Computed values

Crystal, Symmetry, System, Functional, Remark, Net spin moment of the cell [μB], Largest spin moment on one atom [μB]
Mn2CoAl, F-43m, "neutral Al-on-Co antisite defect (Al(Co)), supercell of 32 atoms", PBEsol, doubtful, 16, 2.362
defect chalcopyrite ZnAl2Se4, -, "neutral missing Zn atom (v(Zn)), supercell of 35 atoms", PBE, -, 2, 0.190